First-principles data

We ran DFT (r2SCAN) on CsNaN2O6 [C2/c] and found that its electrons per atom (filled shells, Cs 5p) is 6.0, its band centre from the valence band top (filled shells, Cs 5p) is -6.10 eV, its electrons per atom (filled shells, N 2p) is 1.8, its band centre from the valence band top (filled shells, N 2p) is -7.73 eV, its electrons per atom (filled shells, O 2p) is 4.5 and its band centre from the valence band top (filled shells, O 2p) is -2.97 eV. When C4H8CuN4O8 [C2/c] is calculated with r2SCAN+rVV10, the electrons per atom (filled shells, Cu 3d) is 9.2, the band centre from the valence band top (filled shells, Cu 3d) is -2.18 eV, the electrons per atom (filled shells, C 2p) is 2.4, the band centre from the valence band top (filled shells, C 2p) is -5.49 eV, the electrons per atom (filled shells, O 2p) is 4.6 and the band centre from the valence band top (filled shells, O 2p) is -3.99 eV. We ran r2SCAN+U on hematite (Fe2O3) and found that its electrons per atom (filled shells, Fe 3d) is 5.7, its band centre from the valence band top (filled shells, Fe 3d) is -5.55 eV, its electrons per atom (filled shells, O 2p) is 5.2 and its band centre from the valence band top (filled shells, O 2p) is -2.96 eV. When Ni3K4O6 [P1] is calculated with r2SCAN+U, the electrons per atom (filled shells, K 3p) is 5.9, the band centre from the valence band top (filled shells, K 3p) is -13.14 eV, the electrons per atom (filled shells, Ni 3d) is 8.2, the band centre from the valence band top (filled shells, Ni 3d) is -3.11 eV, the electrons per atom (filled shells, O 2p) is 5.1 and the band centre from the valence band top (filled shells, O 2p) is -2.99 eV. We ran DFT (r2SCAN) on GaRhAg2 [P4/mmm] and found that its electrons per atom (filled shells, Ag 4d) is 9.8, its band centre from the Fermi level (filled shells, Ag 4d) is -5.10 eV, its electrons per atom (filled shells, Rh 4d) is 8.6, its band centre from the Fermi level (filled shells, Rh 4d) is -2.00 eV, its electrons per atom (filled shells, Ga 4s) is 1.3 and its band centre from the Fermi level (filled shells, Ga 4s) is -6.80 eV. We ran DFT (r2SCAN) on Ag2Mg3(AsO4)3 [C2/c] and found that its electrons per atom (filled shells, O 2p) is 5.1 and its band centre from the valence band top (filled shells, O 2p) is -3.36 eV. When Y2Ge2Bi [P4/mbm] is calculated with DFT (r2SCAN), the electrons per atom (filled shells, Bi 6s) is 1.8, the band centre from the Fermi level (filled shells, Bi 6s) is -11.19 eV, the electrons per atom (filled shells, Bi 6p) is 3.2 and the band centre from the Fermi level (filled shells, Bi 6p) is -3.35 eV. We ran r2SCAN+U on MoYBa2O6 [I4/mmm] and found that its electrons per atom (filled shells, O 2p) is 5.0 and its band centre from the valence band top (filled shells, O 2p) is -3.46 eV. When AgScCr2O8·2H2O [P-1] is calculated with DFT (r2SCAN), the electrons per atom (filled shells, Ag 4d) is 9.8, the band centre from the valence band top (filled shells, Ag 4d) is -1.39 eV, the electrons per atom (filled shells, Sc 3d) is 1.1, the band centre from the valence band top (filled shells, Sc 3d) is -4.23 eV, the electrons per atom (filled shells, Cr 3d) is 3.9 and the band centre from the valence band top (filled shells, Cr 3d) is -4.78 eV. When SnBiAgS3 [P21/m] is calculated with r2SCAN+rVV10, the electrons per atom (filled shells, Ag 4d) is 9.8, the band centre from the valence band top (filled shells, Ag 4d) is -3.90 eV, the electrons per atom (filled shells, Bi 6s) is 2.0, the band centre from the valence band top (filled shells, Bi 6s) is -10.38 eV, the electrons per atom (filled shells, Bi 6p) is 2.2 and the electrons per atom (filled shells, Sn 5s) is 1.9. We ran r2SCAN+rVV10 on C16H12F3N3O3S [P-1] and found that its electrons per atom (filled shells, N 2p) is 3.6, its band centre from the valence band top (filled shells, N 2p) is -4.46 eV, its electrons per atom (filled shells, S 3p) is 1.4, its band centre from the valence band top (filled shells, S 3p) is -6.25 eV, its electrons per atom (filled shells, F 2p) is 5.1 and its band centre from the valence band top (filled shells, F 2p) is -6.23 eV. When Ni3MgF8 [R-3m] is calculated with r2SCAN+U+rVV10, the electrons per atom (filled shells, Ni 3d) is 8.1, the band centre from the valence band top (filled shells, Ni 3d) is -1.60 eV, the electrons per atom (filled shells, F 2p) is 5.7 and the band centre from the valence band top (filled shells, F 2p) is -3.03 eV. When Sn2Cu2Y [P4/nmm] is calculated with DFT (r2SCAN), the electrons per atom (filled shells, Sn 5p) is 3.2 and the band centre from the Fermi level (filled shells, Sn 5p) is -3.29 eV. We ran r2SCAN+rVV10 on BiY3Sb2 [Immm] and found that its electrons per atom (filled shells, Y 4d) is 2.0, its electrons per atom (filled shells, Bi 6s) is 1.6, its band centre from the Fermi level (filled shells, Bi 6s) is -10.82 eV, its electrons per atom (filled shells, Bi 6p) is 3.9, its band centre from the Fermi level (filled shells, Bi 6p) is -2.18 eV and its electrons per atom (filled shells, Sb 5s) is 1.5. We ran DFT (r2SCAN) on IrPb3O7 [Cmcm] and found that its electrons per atom (filled shells, O 2p) is 4.8 and its band centre from the valence band top (filled shells, O 2p) is -3.68 eV. We ran r2SCAN+U on FeYbLiF6 [P-1] and found that its electrons per atom (filled shells, Yb 5d) is 0.8, its band centre from the valence band top (filled shells, Yb 5d) is -5.90 eV, its electrons per atom (filled shells, Yb 4f) is 13.2, its band centre from the valence band top (filled shells, Yb 4f) is -1.60 eV, its electrons per atom (filled shells, Fe 3d) is 6.0 and its band centre from the valence band top (filled shells, Fe 3d) is -4.56 eV. When C17H18O4S [P21] is calculated with r2SCAN+rVV10, the electrons per atom (filled shells, C 2p) is 2.9, the band centre from the valence band top (filled shells, C 2p) is -4.35 eV, the electrons per atom (filled shells, H 1s) is 0.7, the band centre from the valence band top (filled shells, H 1s) is -5.08 eV, the electrons per atom (filled shells, O 2p) is 4.7 and the band centre from the valence band top (filled shells, O 2p) is -3.86 eV. When La2Au4ZnAl3 [P-4m2] is calculated with DFT (r2SCAN), the electrons per atom (filled shells, La 5d) is 2.2, the band centre from the Fermi level (filled shells, La 5d) is -2.29 eV, the electrons per atom (filled shells, La 4f) is 0.2, the band centre from the Fermi level (filled shells, La 4f) is -1.91 eV, the electrons per atom (filled shells, Au 5d) is 9.6 and the band centre from the Fermi level (filled shells, Au 5d) is -5.25 eV. We ran r2SCAN+rVV10 on SnCdLi2Br6 [R3] and found that its electrons per atom (filled shells, Cd 4d) is 10, its band centre from the valence band top (filled shells, Cd 4d) is -7.96 eV, its electrons per atom (filled shells, Sn 5s) is 2.0, its band centre from the valence band top (filled shells, Sn 5s) is -4.80 eV, its electrons per atom (filled shells, Sn 5p) is 1.4 and its electrons per atom (filled shells, Br 4p) is 5.6. We ran r2SCAN+rVV10 on PaBaRbS4 [I4mm] and found that its electrons per atom (filled shells, Rb 4p) is 6.0, its band centre from the valence band top (filled shells, Rb 4p) is -9.95 eV, its electrons per atom (filled shells, Ba 5p) is 6.0, its band centre from the valence band top (filled shells, Ba 5p) is -12.67 eV, its electrons per atom (filled shells, Pa 6d) is 2.9 and its electrons per atom (filled shells, Pa 5f) is 1.7. We ran r2SCAN+U on Fe4GeO8 [C2/m] and found that its electrons per atom (filled shells, O 2p) is 5.1 and its band centre from the valence band top (filled shells, O 2p) is -2.87 eV. We ran DFT (r2SCAN) on Sn8Au2Ag [C2/m] and found that its electrons per atom (filled shells, Sn 5p) is 2.4 and its band centre from the Fermi level (filled shells, Sn 5p) is -3.41 eV. When Gd3CuGeS7 [P63] is calculated with DFT (r2SCAN), the electrons per atom (filled shells, Gd 5d) is 1.8, the electrons per atom (filled shells, Gd 4f) is 7.1, the band centre from the valence band top (filled shells, Gd 4f) is -4.79 eV, the electrons per atom (filled shells, Cu 3d) is 9.7, the band centre from the valence band top (filled shells, Cu 3d) is -1.77 eV and the electrons per atom (filled shells, Ge 4s) is 1.2. When Mn2CeBa3O9 [P-3m1] is calculated with r2SCAN+U, the electrons per atom (filled shells, Mn 3d) is 4.8, the band centre from the valence band top (filled shells, Mn 3d) is -3.80 eV, the electrons per atom (filled shells, O 2p) is 5.0 and the band centre from the valence band top (filled shells, O 2p) is -1.96 eV.